Compound; Theory; Remark; Result
surface step Si2H6* + I* ⟶ SiH3SiH2* + HI* on TaSi2(10-12) terminated by Si; harmonic transition-state theory on r2SCAN+rVV10//rev-vdW-DF2; the same calculation in rev-vdW-DF2 missed its lab check on barriers; log10 of the reverse reaction rate per site in s⁻¹ at unit coverages and 300 °C 10.6
reaction cyclo[CCHCHCHCH]* → CHCHCHCHC* on Ru/Si-terminated CsCl-type RuSi(110); harmonic transition-state theory on RPBE//rev-vdW-DF2; the surface itself rearranges; 300 °C reverse rate constant, log10(k/s⁻¹) 3.1